Simulation summary

Formula, Symmetry, Functional, Result
RbCr3S3, No. 176, r²SCAN, abs(CQ) for Cr 9.48 MHz; maximum chromium nuclear quadrupole resonance (NQR) frequency 5.22 MHz; Vzz(S) -2.16 ×10²¹ V/m²; S-site field-gradient asymmetry parameter 0.23; abs(CQ) for S 3.63 MHz; maximum sulfur nuclear quadrupole resonance (NQR) frequency 1.83 MHz
Na3SrEu2Sb2As, No. 38, r²SCAN+rVV10, abs(CQ) for Eu 188 MHz; maximum europium nuclear quadrupole resonance (NQR) frequency 56.4 MHz; Vzz(Sb) -2.12 ×10²¹ V/m²; Sb-site field-gradient asymmetry parameter 0.58; abs(CQ) for Sb 27.8 MHz; maximum antimony nuclear quadrupole resonance (NQR) frequency 7.88 MHz